{"formula": "N on Si's site near the interface of pseudomorphic Si0.75Ge0.25 on Si(001)", "case": "depth 3.7 Å in Si (interface 1), site coordinated by 4 Si", "xc": "TASK", "remark": "one site in one model; the same calculation in HSE06 missed its lab check", "effective U for charge state 0 [eV]": 0.63}
{"formula": "Fe-on-In substitutional defect near the amorphous HfO2/amorphous In3GaZn2O8 heterointerface", "case": "at a depth of 0.7 Å in amorphous In3GaZn2O8 from interface 2, 6-fold coordinated by O", "xc": "r2SCAN", "remark": "one site in one model; includes a wider rearrangement of the stack; not converged with the cell's size", "effective U for charge state +1 [eV]": 0.97}
{"formula": "Zn-on-Al substitutional defect near the amorphous Al2O3/amorphous InGa3Zn2O8 heterointerface", "case": "at a depth of 1.3 Å in amorphous Al2O3 from interface 2, 4-fold coordinated by O", "xc": "TASK", "remark": "one site in one model; involves a charge at which the stack's own anions bond to each other; a charge may be bound only by the small cell; the same calculation in HSE06 missed its lab check", "effective U for charge state 0 [eV]": 0.94}
{"formula": "interstitial H near the interface of SiO2 on 4H-SiC(11-20)", "case": "0.1 Å into the amorphous SiO2 from interface 1, bonded to 1 C at charge +1, bonded to 2 Si at charge -1", "xc": "HSE06", "remark": "one site in one model; its depth differs with its charge; this method missed its lab check", "effective U for charge state 0 [eV]": 0.35}
{"formula": "O vacancy near the interface of SiO2 on polar Al0.25Ga0.75N surfaces", "case": "SiO2/Al0.25Ga0.75N interface #2 (N-polar, (000-1)), 4.7 Å on the amorphous SiO2 side, bonded to 2 Si", "xc": "HISS", "remark": "one site in one model; its rebonding leaves an atom further out short of a bond; the same calculation in HSE06 missed its lab check", "effective U for charge state +1 [eV]": -1.69}
{"formula": "interstitial O in the near-interface region of the Al2SiO5/GaN(0001) system", "case": "4.6 Å into amorphous Al2SiO5 from interface 2 (N face, (000-1), of GaN against Al2SiO5), bonded to 2 Al + 1 O at charge 0 and to 2 Al at charge -2", "xc": "TASK", "remark": "one site in one model; includes a wider rearrangement of the stack; the defect moves or rebonds away from this site; its depth differs with its charge; the same calculation in HSE06 missed its lab check", "effective U for charge state -1 [eV]": -0.39}
{"formula": "silicon vacancy close to the Si(001)/HfO2 interface", "case": "1.6 Å into the Si from interface 2, the lower (001) face of Si against HfO2, at a site bonded to 4 Si", "xc": "TASK", "remark": "one site in one model; a nearby site is lower; a lower state of another sort isn't counted; the defect moves or rebonds away from this site; includes a wider rearrangement of the stack; not converged with the cell's size; the same calculation in HSE06 missed its lab check", "effective U for charge state +1 [eV]": 0.83}
{"formula": "gallium vacancy near the heterointerface of pseudomorphic Al0.5Ga0.5N grown on GaN(0001)", "case": "1.0 Å inside GaN from its Ga-polar (0001) interface with Al0.5Ga0.5N (interface 1), bonded to 4 N", "xc": "r2SCAN", "remark": "one site in one model; the defect moves or rebonds away from this site; includes a wider rearrangement of the stack; a broken-symmetry spin state; the same calculation in HSE06 missed its lab check", "effective U for charge state +2 [eV]": -0.51}